DFT results

[MACE-MPA-0 (machine-learned potential)] ordered Si₁.₅Ge₀.₅C [Imm2] (remark: without LO-TO splitting): highest zone-center phonon frequency = 588 cm-1